First-principles data

AgCu2TiS4 in I-42m was studied in r²SCAN-L, where its density of states within about 0.4 eV of the Fermi energy equals 0.681 states/eV per atom.

Within hybrid DFT (HSE06), the BiFO2Pb (001) surface in P2_1/m, #11 (14.4 Å film) is found to have a calculated minimum direct band gap of 3.521 eV.

Within LAK, a substitutional Se impurity at the P site in MgP2Pd5Sr in P4/mmm, #123 (1 in 8) is found to have a density of states within about 0.4 eV of the Fermi energy of 0.325 states/eV per atom.

Within DFT (r2SCAN), a substitutional Pb impurity at the Bi site (site 2 of 2) in a sheet of Bi4GeSnTe8 (1 in 8) is found to have a unit cell dimension a of 4.369 angstrom, a lattice parameter b of 7.625 angstrom, a thickness t measured between outermost atomic centres of 11.19 angstrom, an average distance from the dopant site to its 6 nearest neighbors of 3.251 angstrom and a relative change in area per atom of -0.334 %.

Te substituting for Sb (site 3 of 4) in In5GaSb6 in Pmm2 (1 in 12) was studied in hybrid DFT (HSE06), where its calculated HOMO-LUMO gap equals 0.000 eV.

The (110) surface of Ti2CoIn in C2/m (9.0 Å film) was studied in PET-OMat-S (machine-learned potential), where its γ_surf equals 1.53 J/m².

the FInO3Se (001) surface in P-1, #2 (13.0 Å film) was studied in hybrid DFT (HSE06), where its calculated band gap E_g equals 4.58 eV.

USOCl2 in R3m was studied in HISS+SOC (remark: doubtful: it includes the strain energy of another functional's geometry), where its enthalpy of mixing ΔH_mix from the R-3m end members UO2Cl2 and US2Cl2 equals 17.25 meV/atom.